DFT results

Formula, Symmetry, Case, Theory, Remark, Result, measured
orthorhombic KCNS (010) surface, -, film thickness 6.6 Å, GGA-PBEsol, -, IP 6.17 eV, -
Co-Ni compound Co7Ni2, "P-31m, #162", -, GGA-PBEsol, -, "near-Fermi-level density of states (DOS, window half-width ≈ 0.2 eV) 1.019 states/eV per atom; DOS spin polarization near E_F -69.71 %; arithmetic mean of the Voigt and Reuss shear moduli 117.5 GPa; E_VRH 302.9 GPa; elastic stiffness coefficient c11 433.1 GPa; elastic stiffness coefficient c12 161.7 GPa", -
Hf-V-Zn compound Hf3VZn8, "Cm, #8", "Al at the Zn position (Al(Zn)) (site 2 of 4), 1 out of 24", GGA-PBEsol, -, "near-Fermi-level density of states (DOS, window half-width ≈ 0.4 eV) 0.698 states/eV per atom; DOS spin polarization near E_F -18.84 %; net spin magnetic moment per cell 5.089 μB; maximum local spin moment 2.030 μB", -
Hf2ZrTiN4, P3m1, "O substituting for N (next to 6 Hf), 1 in 16", DFT-LDA, -, "near-Fermi-level density of states (DOS, window half-width ≈ 0.4 eV) 0.307 states/eV per atom", -
CsC2N2I3, "Pmmn, #59", "P at the N position (PN), 1 out of 8", r²SCAN, -, substitution energy E_sub 1.52 eV, -
Ni (nickel), "R-3m, #166", "(0001) face, film thickness 12.0 Å", HSE, doubtful: it includes the strain energy of another functional's geometry, surface energy γ 1.42 J m⁻², Ni (Fm-3m): mean surface energy 1.9 J/m²
Cu2ZnAlTe4 (copper zinc aluminum telluride), "I-42m, #121", "neutral Al-on-Cu antisite (AlCu), 32-atom supercell", GGA-PBEsol, -, "near-Fermi-level density of states (DOS, window half-width ≈ 0.4 eV) 0.284 states/eV per atom", -
Be3ZnSeTe3, "Pmm2, #25", -, HSE, -, calculated band gap E_g 2.21 eV, -
Ta5Sn, Cmmm, -, GGA-PBEsol, -, formation enthalpy -0.04 eV per atom, -
YPt2Si (yttrium platinum silicide), "Pnma, #62", "(100) face, film thickness 3.6 Å", DFT-LDA, doubtful, "near-Fermi-level density of states (DOS, window half-width ≈ 0.2 eV) 0.600 states/eV per atom", -
L12 Fe3Ni (111) surface, "Pm-3m, #221", film thickness 8.0 Å, rVV10, doubtful: it includes the strain energy of another functional's geometry, surface energy γ 2.40 J m⁻², -
Cd-In-Sn compound CdIn2Sn6, "Immm, #71", -, GGA-PBEsol, -, "near-Fermi-level density of states (DOS, window half-width ≈ 0.4 eV) 0.505 states/eV per atom; mixing enthalpy with respect to I4/mmm CdIn8 and I4/mmm CdSn8 1.933 meV per atom", -